[hybrid DFT (HSE06)] monoclinic GeSi3C3Sn (C2), neutral Sn on the Si site (next to 2 C), relative to the pure elements, supercell of 32 atoms: formation energy E_f = 2.3 eV
[DFT (r2SCAN)] triclinic VPt2S4Te2 (P-1), neutral Te on the vanadium site, relative to the pure elements, supercell of 36 atoms (remark: doubtful: it includes the strain energy of another functional's geometry): formation energy E_f = 2.8 eV
[DFT (PBEsol)] Ti3Ag3S8 (R-3m), neutral Ti-on-Ag antisite (4-fold site), 28-atom cell, from the pure elements: formation energy E_f = -2.3 eV
[SevenNet-0 (machine-learned potential)] tetragonal CaLa9Y2 (P4/mmm), neutral interstitial Ca, relative to the pure elements, supercell of 24 atoms: formation energy E_f = 2.3 eV
[MACE-MPA-0+D3(BJ) (machine-learned potential)] monoclinic Sr2LaInTe4 (P2/m), neutral Sr vacancy defect (site 1 of 2), relative to the pure elements, supercell of 32 atoms: formation energy E_f = 3.5 eV
[DFT (PBEsol)] In7P3AsSb3 (Cm), neutral In vacancy (site 5 of 7), 42-atom cell, from the pure elements: formation energy E_f = 1.4 eV
[DFT (LDA)] trigonal In5GaTe4Se2 (P3m1), neutral Se vacancy defect (next to 6 In), relative to the pure elements, supercell of 36 atoms (remark: doubtful: it includes the strain energy of another functional's geometry): formation energy E_f = 1.7 eV
[MACE-MPA-0 (machine-learned potential)] monoclinic Tl2BiAsTe4 (P2/m), neutral O interstitial defect, relative to the pure elements, supercell of 32 atoms (remark: doubtful: the cell's symmetry or starting geometry may have kept it from a lower structure): formation energy E_f = -0.7 eV
[DFT (LDA)] rhombohedral Zr2RuZn3 (R-3m), neutral Zn vacancy defect, relative to the pure elements, supercell of 24 atoms (remark: doubtful: it includes the strain energy of another functional's geometry): formation energy E_f = 2.3 eV
[DFT (r2SCAN)] trigonal FrRb2Br3 (P-3m1), neutral Fr vacancy defect, relative to the pure elements, supercell of 24 atoms: formation energy E_f = 5.2 eV
[DFT (LDA)] monoclinic Na2AcYSe4 (P2/m), neutral Ac vacancy defect, relative to the pure elements, supercell of 32 atoms (remark: doubtful: it includes the strain energy of another functional's geometry): formation energy E_f = 8.9 eV
[r2SCAN+SOC] Y4As3Sb (Cmmm), neutral Y vacancy (next to 4 As and 2 Sb), 32-atom cell, from the pure elements (remark: doubtful: it includes the strain energy of another functional's geometry): formation energy E_f = 6.0 eV